Calculated properties

1. Ge segregated on the Si site at the C49-TiSi2(010)/Si(001) contact interface, 1.69×10¹⁴ per cm²: HSE06 hybrid DFT (remark: the contact is strongly strained; an idealized interface; the same calculation in r2SCAN failed its lab check) energy of the substitutional solute deep inside the Si region, relative to the primary interface site 0.13 eV, energy change on moving the impurity from the main interface site to a substitutional site in the third atomic layer of Si 0.09 eV, substitutional site energy on the Si site in the first atomic layer of C49-TiSi2, relative to the main interface site 0.00 eV, segregation-profile energy at the Si site in the bulk-like region of C49-TiSi2, zero at the main interface site 0.48 eV
2. LaOCl (001)/NiAl (110) junction: r2SCAN+rVV10 (remark: this method missed its lab check) film electronic permittivity (out-of-plane) 3.95
3. β-Al0.75In0.5Ga0.75O3/β-Ga2O3 on β-Al0.75In0.5Ga0.75O3(010): a dielectric-dependent hybrid+SOC electron barrier from the first layer into the second layer -0.065 eV, calculated band gap Eg of the first layer 4.952 eV, calculated band gap Eg of the second layer 4.866 eV
4. a-Nd0.9Sc0.1O1.5/GaN insulator-semiconductor interface: r2SCAN with hybrid band edges (remark: a learned potential made the glass; 4f levels left out) valence band offset (hole barrier) 0.331 eV